Simulation summary

Calculations on the Va_O–Va_Ga pair in IGZO (P2/m) (cation-ordered model, O sublattice site surrounded by 2 Ga + 2 Zn at 2.03 Å on average, spin moment 1 μB at charge +2 and 2 μB at charge +1, higher-energy local minimum at charge +1) with r²SCAN (remark: one charge is never the lowest (negative U); a lower electronic state was found; one charge would lose its carrier to a band) yield a configuration coordinate displacement ΔQ for the +2/+1 transition of 4.03 amu^½ Å and a ΔR_max between charge states +2 and +1 of 0.29 Å.